Computed values

gaseous Si2H5(NiPr2)⁺, doublet, cation of: (diisopropylamino)disilane; ωB97X-D3(BJ); longest Si–H bond length: 1.482 Å; Si-Si internuclear distance: 2.347 Å